First-principles data

Q: What does r2SCAN give for Pd8Zn3As2 [Cmmm]?
A: The number of 4d electrons per palladium atom in filled states is 9.4, the normalized first moment of the occupied Pd 4d projected density of states about E$_F$ is -3.14 eV, the number of 3d electrons per zinc atom in filled states is 10, the normalized first moment of the occupied Zn 3d projected density of states about E$_F$ is -7.30 eV, the number of 4s electrons per arsenic atom in filled states is 1.6 and the normalized first moment of the occupied As 4s projected density of states about E$_F$ is -11.98 eV.

Q: What does r2SCAN give for Sr13Si14O [C2/m]?
A: The number of 3p electrons per silicon atom in filled states is 3.5, the normalized first moment of the occupied Si 3p projected density of states about E$_F$ is -2.80 eV, the number of 2p electrons per oxygen atom in filled states is 5.4 and the normalized first moment of the occupied O 2p projected density of states about E$_F$ is -4.09 eV.

Q: What does r2SCAN give for triclinic P5 Pd16 Sb1 [P-1]?
A: The number of 4d electrons per palladium atom in filled states is 9.2, the normalized first moment of the occupied Pd 4d projected density of states about E$_F$ is -3.23 eV, the number of 5s electrons per antimony atom in filled states is 1.5, the normalized first moment of the occupied Sb 5s projected density of states about E$_F$ is -10.51 eV, the number of 5p electrons per antimony atom in filled states is 3.3 and the normalized first moment of the occupied Sb 5p projected density of states about E$_F$ is -4.74 eV.

Task: estimate the r2SCAN result for Pr3Pt2 [R-3].
Answer: number of 5d electrons per praseodymium atom in filled states 2.1, normalized first moment of the occupied Pr 5d projected density of states about E$_F$ -2.21 eV, number of 5d electrons per platinum atom in filled states 9.0 and normalized first moment of the occupied Pt 5d projected density of states about E$_F$ -3.49 eV

Task: estimate the r2SCAN result for orthorhombic Ga1 Ge1 Sr1 Zn2 [Imm2].
Answer: number of 3d electrons per zinc atom in filled states 10, normalized first moment of the occupied Zn 3d projected density of states about E$_F$ -7.64 eV, number of 4s electrons per gallium atom in filled states 1.4, normalized first moment of the occupied Ga 4s projected density of states about E$_F$ -6.42 eV, number of 4p electrons per gallium atom in filled states 2.8 and normalized first moment of the occupied Ga 4p projected density of states about E$_F$ -3.43 eV

Task: estimate the r2SCAN result for orthorhombic Au4 Bi1 Sb1 [Amm2].
Answer: number of 5d electrons per gold atom in filled states 9.7, normalized first moment of the occupied Au 5d projected density of states about E$_F$ -4.38 eV, number of 6s electrons per bismuth atom in filled states 1.9, normalized first moment of the occupied Bi 6s projected density of states about E$_F$ -10.99 eV, number of 6p electrons per bismuth atom in filled states 3.3 and normalized first moment of the occupied Bi 6p projected density of states about E$_F$ -3.41 eV

Task: estimate the r2SCAN+U+rVV10 result for monoclinic Cr1 F4 In2 [P2/m].
Answer: number of 2p electrons per fluorine atom in filled states 5.6 and normalized first moment of the occupied F 2p projected density of states about E$_F$ -6.87 eV

Q: What does r2SCAN give for Ga3Bi [Pm-3m]?
A: The number of 6p electrons per bismuth atom in filled states is 2.9 and the normalized first moment of the occupied Bi 6p projected density of states about E$_F$ is -3.28 eV.

Q: What does r2SCAN give for V4Mn2Zn3C3 [C2/c]?
A: The number of 3d electrons per vanadium atom in filled states is 4.0, the normalized first moment of the occupied V 3d projected density of states about E$_F$ is -2.41 eV, the number of 3d electrons per manganese atom in filled states is 5.7, the normalized first moment of the occupied Mn 3d projected density of states about E$_F$ is -2.66 eV, the number of 3d electrons per zinc atom in filled states is 10 and the normalized first moment of the occupied Zn 3d projected density of states about E$_F$ is -7.05 eV.

Task: estimate the r2SCAN result for rhombohedral Ge1 Sc4 Zn3 [R-3m].
Answer: number of 4p electrons per germanium atom in filled states 3.5 and normalized first moment of the occupied Ge 4p projected density of states about E$_F$ -2.90 eV

Task: estimate the r2SCAN result for trigonal C1 In1 N1 Ti3 [P-3m1].
Answer: number of 3d electrons per titanium atom in filled states 2.7, normalized first moment of the occupied Ti 3d projected density of states about E$_F$ -2.85 eV, number of 5s electrons per indium atom in filled states 1.1, normalized first moment of the occupied In 5s projected density of states about E$_F$ -5.79 eV, number of 5p electrons per indium atom in filled states 2.3 and normalized first moment of the occupied In 5p projected density of states about E$_F$ -3.14 eV

Task: estimate the r2SCAN+rVV10 result for monoclinic C$_8$H$_7$NO$_2$ [P2$_1$].
Answer: number of 2p electrons per carbon atom in filled states 2.7, band center ε_2p − E$_{VBM}$ of occupied C states -5.14 eV, number of 1s electrons per hydrogen atom in filled states 0.7, band center ε_1s − E$_{VBM}$ of occupied H states -6.26 eV, number of 2p electrons per oxygen atom in filled states 4.6 and band center ε_2p − E$_{VBM}$ of occupied O states -3.50 eV

Q: What does r2SCAN give for Sr2MgAg3Zn4 [P-4m2]?
A: The number of 4d electrons per silver atom in filled states is 9.9, the normalized first moment of the occupied Ag 4d projected density of states about E$_F$ is -5.16 eV, the number of 3d electrons per zinc atom in filled states is 10 and the normalized first moment of the occupied Zn 3d projected density of states about E$_F$ is -7.47 eV.

Task: estimate the r2SCAN+U result for rhombohedral Fe1 O8 S2 [R3].
Answer: number of 3d electrons per iron atom in filled states 5.6, band center ε_3d − E$_{VBM}$ of occupied Fe states -6.03 eV, number of 3p electrons per sulfur atom in filled states 1.2, band center ε_3p − E$_{VBM}$ of occupied S states -6.15 eV, number of 2p electrons per oxygen atom in filled states 4.8 and band center ε_2p − E$_{VBM}$ of occupied O states -3.08 eV

Q: What does r2SCAN+U give for triclinic Fe2 Na14 O9 [P-1]?
A: The number of 3d electrons per iron atom in filled states is 6.2, the band center ε_3d − E$_{VBM}$ of occupied Fe states is -3.69 eV, the number of 2p electrons per oxygen atom in filled states is 5.4 and the band center ε_2p − E$_{VBM}$ of occupied O states is -2.96 eV.

Q: What does r2SCAN give for tetragonal As3 Au1 La2 Rh4 [P-4m2]?
A: The number of 5d electrons per gold atom in filled states is 9.6, the normalized first moment of the occupied Au 5d projected density of states about E$_F$ is -4.88 eV, the number of 4s electrons per arsenic atom in filled states is 1.5, the normalized first moment of the occupied As 4s projected density of states about E$_F$ is -11.98 eV, the number of 4p electrons per arsenic atom in filled states is 3.5 and the normalized first moment of the occupied As 4p projected density of states about E$_F$ is -4.32 eV.